At the DFT (PBEsol) level, Sc₆BC (space group No. 13) (2 + 2 superlattice) shows a mean nearest-neighbour (NN) distance of carbon for a coordination number of 6 of 2.246 Å and a mean nearest-neighbour (NN) distance of boron for a coordination number of 6 of 2.370 Å.